DFT results

At the DLPNO-CCSD(T)/CBS//B3LYP-D4 plus ωB97M-V/SMD solvation level, aqueous Si-Ge scission with OH⁻ as the etching species (SiH(GeH<sub>3</sub>)(OH)-GeH<sub>3</sub> cluster for SiGe) (3 additional explicit H₂O, etchant at 1 mol L⁻¹, associative reaction path) (remark: this method missed its lab check; ωB97M-V's barriers for Ge and SiGe are far above those from measured etch rates) shows a ΔG‡ at 25 °C (maximum rise in G from the reactants or any prior minimum) of 62.5 kJ/mol and a common logarithm of the transition-state theory (TST) rate per bond per second in 1 molar etchant at 25 °C of 1.8.

At the ωB97M-V/C-PCM//B3LYP-D4 level, the Si-N cleavage reaction in silicon nitride wet etching by aqueous OH⁻ (model cluster Si(NH<sub>2</sub>)<sub>3</sub>-NHSiH<sub>3</sub>) (3 additional explicit H₂O, etchant at 1 mol L⁻¹, associative reaction path) (remark: this method missed its lab check; ωB97M-V's Si-N barriers are far below those from measured etch rates) shows a ΔG‡ at 25 °C (maximum rise in G from the reactants or any prior minimum) of 77.7 kJ/mol and a common logarithm of the transition-state theory (TST) rate per bond per second in 1 molar etchant at 25 °C of -0.8.

According to PBE0-D3(BJ)/SMD//B3LYP-D4, the aqueous cleavage of the B-O bond of B(OH)2-OSi(OH)3 (a cluster model of borosilicate glass) by NH3 (3 further explicit waters, etchant at 1 mol/L, associative path) (remark: this method missed its lab check) has a ΔG‡ at 25 °C (maximum rise in G from the reactants or any prior minimum) of 90.9 kJ/mol and a common logarithm of the transition-state theory (TST) rate per bond per second in 1 molar etchant at 25 °C of -3.1.

According to ωB97M-V/C-PCM//B3LYP-D4, the aqueous cleavage of the B-N bond of B(OH)2-NHBH2 (a cluster model of boron nitride) by acid hydrolysis with H3O⁺ (3 further explicit waters, etchant at 1 mol/L, associative path) (remark: this method missed its lab check; probably too high, as the hydronium must stay beside the bond) has a ΔG‡ at 25 °C (maximum rise in G from the reactants or any prior minimum) of 110.8 kJ/mol and a common logarithm of the transition-state theory (TST) rate per bond per second in 1 molar etchant at 25 °C of -6.6.

At the ωB97M-V/C-PCM//B3LYP-D4 level, the aqueous etch step in which acid hydrolysis with H<sub>3</sub>O⁺ breaks the Si-N bond of Si(NH<sub>2</sub>)<sub>2</sub>-NH in silicon nitride modeled as the ring cluster Si(NH<sub>2</sub>)<sub>2</sub>NH(SiH<sub>2</sub>NH) (1 M etchant, 3 more waters treated explicitly, associative channel, distinct from the lowest-lying path found) (remark: this method missed its lab check; ωB97M-V's Si-N barriers are far below those from measured etch rates) shows a ΔG‡ at 25 °C (maximum rise in G from the reactants or any prior minimum) of 22.9 kJ/mol.

At the ωB97M-V/SMD//B3LYP-D4 level, HCl-mediated In–Sb bond scission in the InSb model cluster In(OH)<sub>2</sub>(H<sub>2</sub>O)-SbH<sub>2</sub> in water (3 more waters included explicitly, 1 mol dm⁻³ etchant with its components already associated, metal first takes up the new ligand) (remark: this method missed its lab check; the metal has fewer neighbors than in many solids, so may react far more easily than its film; the metal may hold too few waters; ωB97M-V's barriers on metals are below measured ones) shows a ΔG‡ at 25 °C (maximum rise in G from the reactants or any prior minimum) of 133.4 kJ/mol and a log10 of the pseudo-first-order Eyring rate constant per bond in s⁻¹ at 25 °C and 1 mol/L preassociated etchant of -10.6.

At the ωB97M-V/C-PCM//B3LYP-D4 level, the splitting of the Si–O linkage of Si(OSiH<sub>3</sub>)<sub>2</sub>(NH<sub>2</sub>)-OSiH<sub>3</sub> (a molecular model of silicon oxynitride) by the F⁻ anion in aqueous media (1 M etchant, 3 more waters treated explicitly, associative channel, distinct from the lowest-lying path found) (remark: this method missed its lab check) shows a ΔG‡ at 25 °C (maximum rise in G from the reactants or any prior minimum) of 80.0 kJ/mol.

At the ωB97M-V/C-PCM//B3LYP-D4 level, Ge–Ge bond cleavage in the SiGe cluster model GeH(SiH<sub>3</sub>)<sub>2</sub>-GeH<sub>3</sub> by OH⁻ in aqueous solution (with 3 extra water molecules treated explicitly, 1 mol L⁻¹ etchant, direct pathway involving no adduct) (remark: this method missed its lab check; ωB97M-V's barriers for Ge and SiGe are far above those from measured etch rates) shows a ΔG‡ at 25 °C (maximum rise in G from the reactants or any prior minimum) of 105.9 kJ/mol and a common logarithm of the transition-state theory (TST) rate per bond per second in 1 molar etchant at 25 °C of -5.8.

At the r2SCAN-D4/SMD//B3LYP-D4 level, the aqueous cleavage of the Hf-O bond of Hf(OH)3-OAl(OH)2(H2O) (a cluster model of doped or mixed HfO2) by F⁻ (plus 3 explicit H2O, etchant conc. 1 M, route beginning with attachment of the incoming group to the metal) (remark: this method missed its lab check; the metal has fewer neighbors than in many solids, so may react far more easily than its film; the metal may hold too few waters; ωB97M-V's barriers on metals are below measured ones; forms with a further bridge, which can be much lower, were left out) shows a ΔG‡ at 25 °C (maximum rise in G from the reactants or any prior minimum) of 49.2 kJ/mol and a common logarithm of the transition-state theory (TST) rate per bond per second in 1 molar etchant at 25 °C of 4.2.

At the r2SCAN-D4/SMD//B3LYP-D4 level, the reaction of Si(OH)<sub>3</sub>-SiH<sub>3</sub> with H<sub>2</sub>O<sub>2</sub>/HCl in water (Si-Si bond oxidation, silicon cluster model) (1 mol dm⁻³ preassociated etchant, 3 further water molecules treated explicitly, oxidation in more than one elementary step) (remark: this method missed its lab check) shows a ΔG‡ at 25 °C (maximum rise in G from the reactants or any prior minimum) of 58.2 kJ/mol and a log10 of the pseudo-first-order Eyring rate constant per bond in s⁻¹ at 25 °C and 1 mol/L preassociated etchant of 2.6.

At the LC-ωPBE-D3(BJ)/SMD//B3LYP-D4 level, the aqueous cleavage of the Si-O bond of Si(OH)-O at a corner of the cube Si8O12, whose other corners bear H (a cluster model of SiO2) by HF with H3O⁺ (associative reaction path, 1 M etchant as a preformed complex, 3 added explicit waters) (remark: this method missed its lab check) shows a ΔG‡ at 25 °C (maximum rise in G from the reactants or any prior minimum) of 86.5 kJ/mol and a log10 of the pseudo-first-order Eyring rate constant per bond in s⁻¹ at 25 °C and 1 mol/L preassociated etchant of -2.4.

At the LC-ωPBE-D3(BJ)/SMD//B3LYP-D4 level, Si–O bond cleavage in Si(OSiH<sub>3</sub>)(OH)<sub>2</sub>-OSiH<sub>3</sub> (SiO<sub>2</sub> cluster model) by two HF molecules in aqueous solution (associative reaction path, 1 M etchant as a preformed complex, 3 added explicit waters) (remark: this method missed its lab check) shows a ΔG‡ at 25 °C (maximum rise in G from the reactants or any prior minimum) of 66.6 kJ/mol and a log10 of the pseudo-first-order Eyring rate constant per bond in s⁻¹ at 25 °C and 1 mol/L preassociated etchant of 1.1.

At the PBE0-D3(BJ)/SMD//B3LYP-D4 level, the aqueous cleavage of the Si-Br bond of Si(SiH3)3-Br (a cluster model of silicon after a halogen's etch) by water (helped by NH3) (3 further explicit waters, etchant at 1 mol/L, an alternative to the lowest path found, associative path) (remark: this method missed its lab check; rough, as a constrained structure stands in for a saddle) shows a ΔG‡ at 25 °C (maximum rise in G from the reactants or any prior minimum) of 33.0 kJ/mol.

According to r2SCAN-D4/SMD//B3LYP-D4, the aqueous cleavage of the Al-O bond of [Al(OH)(H2O)4-OH2]²⁺ by water (H₂O/H₂O exchange in pure water, 3 explicit waters in addition to the reactants) (remark: this method missed its lab check; continuum solvation is poor at so high a charge; ωB97M-V's barriers on metals are below measured ones) has a ΔG‡ at 25 °C (maximum rise in G from the reactants or any prior minimum) of 35.2 kJ/mol and a log₁₀(k<sub>TST</sub>/s⁻¹) per bond (pure H₂O, 25 °C) of 6.6.

According to PBE0-D3(BJ)/SMD//B3LYP-D4, the wet-etch step in which HF and H<sub>3</sub>O⁺ in water jointly break the Si-O bond of the SiO<sub>2</sub> cluster model Si(OSiH<sub>3</sub>)<sub>2</sub>(OCH<sub>3</sub>)-OSiH<sub>3</sub> (associative reaction path, 1 M etchant as a preformed complex, 3 added explicit waters) (remark: this method missed its lab check) has a ΔG‡ at 25 °C (maximum rise in G from the reactants or any prior minimum) of 70.2 kJ/mol and a log10 of the pseudo-first-order Eyring rate constant per bond in s⁻¹ at 25 °C and 1 mol/L preassociated etchant of 0.5.

At the DLPNO-CCSD(T)/CBS//B3LYP-D4 plus ωB97M-V/SMD solvation level, F⁻-induced Si–N bond scission in Si(OH)<sub>3</sub>-NHSiH<sub>3</sub> (a cluster representing silicon nitride) in water (3 additional explicit H₂O, etchant at 1 mol L⁻¹, associative reaction path) (remark: this method missed its lab check; ωB97M-V's Si-N barriers are far below those from measured etch rates) shows a ΔG‡ at 25 °C (maximum rise in G from the reactants or any prior minimum) of 68.8 kJ/mol and a common logarithm of the transition-state theory (TST) rate per bond per second in 1 molar etchant at 25 °C of 0.7.

At the PBE0-D3(BJ)/SMD//B3LYP-D4 level, the aqueous cleavage of the Zn-O bond of Zn(OH)(H2O)2-OZn(OH)(H2O)2 (a cluster model of an oxide of In, Ga, Zn or Sn, such as IGZO or ITO) by water (helped by NH3) (microsolvated by 3 additional H2O, c(etchant) = 1 mol/L, bond hydrolysis) (remark: this method missed its lab check; the metal has fewer neighbors than in many solids, so may react far more easily than its film; the metal may hold too few waters; ωB97M-V's barriers on metals are below measured ones; forms with a further bridge, which can be much lower, were left out) shows a Gibbs free energy barrier at 25 °C (largest rise from the reactants or any preceding minimum, including off-path minima) of 71.4 kJ/mol and a common logarithm of the transition-state theory (TST) rate per bond per second in 1 molar etchant at 25 °C of 0.3.

According to LC-ωPBE-D3(BJ)/SMD//B3LYP-D4, HF-assisted hydrolysis of the Si–O bond in Si(CH<sub>3</sub>)(OH)<sub>2</sub>-OSiH<sub>3</sub> (a low-k organosilicate cluster model) in aqueous solution (1 M etchant, 3 more waters treated explicitly, associative channel, distinct from the lowest-lying path found) (remark: this method missed its lab check) has a ΔG‡ at 25 °C (maximum rise in G from the reactants or any prior minimum) of 102.1 kJ/mol.

At the LC-ωPBE-D3(BJ)/SMD//B3LYP-D4 level, the aqueous cleavage of the Si-Sn bond of SiF3-SnH3 (a cluster model of SiGeSn) by HF (3 further explicit waters, etchant at 1 mol/L, an alternative to the lowest path found, associative path) (remark: this method missed its lab check) shows a ΔG‡ at 25 °C (maximum rise in G from the reactants or any prior minimum) of 83.6 kJ/mol.

At the ωB97M-V/SMD//B3LYP-D4 level, the Ge–O bond-breaking reaction GeF<sub>3</sub>-OSiH<sub>3</sub> + F⁻ in water (SiGe oxide cluster model) (1 M etchant, 3 more waters treated explicitly, associative channel, distinct from the lowest-lying path found) (remark: this method missed its lab check; rough, as a constrained structure stands in for a saddle) shows a ΔG‡ at 25 °C (maximum rise in G from the reactants or any prior minimum) of 41.2 kJ/mol.

According to ωB97M-V/SMD//B3LYP-D4, the aqueous cleavage of the Si-Si bond of SiH-Si across the dimer of a nine-atom cage cut from Si(100) and capped with H (a cluster model of silicon) by OH⁻ (3 further explicit waters, etchant at 1 mol/L, associative path) (remark: this method missed its lab check) has a ΔG‡ at 25 °C (maximum rise in G from the reactants or any prior minimum) of 48.5 kJ/mol, a common logarithm of the transition-state theory (TST) rate per bond per second in 1 molar etchant at 25 °C of 4.3 and a log k<sub>2</sub> (Eyring, per bond, k<sub>2</sub> in M⁻¹ s⁻¹, 25 °C, infinite dilution) of 4.3.

According to LC-ωPBE-D3(BJ)/SMD//B3LYP-D4, the aqueous cleavage of the Si-N bond of SiF3-NHSiH3 (a cluster model of silicon nitride) by H2F3⁻ (3 further explicit waters, etchant at 1 mol/L, an alternative to the lowest path found, associative path) (remark: this method missed its lab check; ωB97M-V's Si-N barriers are far below those from measured etch rates) has a ΔG‡ at 25 °C (maximum rise in G from the reactants or any prior minimum) of 42.1 kJ/mol.

According to r2SCAN-D4/SMD//B3LYP-D4, the aqueous cleavage of the Si-Si bond of SiH(SiH3)2-SiH3 (a cluster model of silicon) by NH2O⁻ (3 further explicit waters, etchant at 1 mol/L, associative path) (remark: this method missed its lab check) has a ΔG‡ at 25 °C (maximum rise in G from the reactants or any prior minimum) of 71.7 kJ/mol and a common logarithm of the transition-state theory (TST) rate per bond per second in 1 molar etchant at 25 °C of 0.2.

According to ωB97M-V/C-PCM//B3LYP-D4, water-induced Si–F bond rupture facilitated by NH<sub>3</sub> in Si(OSiH<sub>3</sub>)<sub>3</sub>–F (a cluster mimicking fluorinated SiO<sub>2</sub>) under aqueous conditions (3 additional explicit H₂O, etchant at 1 mol L⁻¹, associative reaction path) (remark: this method missed its lab check) has a ΔG‡ at 25 °C (maximum rise in G from the reactants or any prior minimum) of 51.7 kJ/mol and a common logarithm of the transition-state theory (TST) rate per bond per second in 1 molar etchant at 25 °C of 3.7.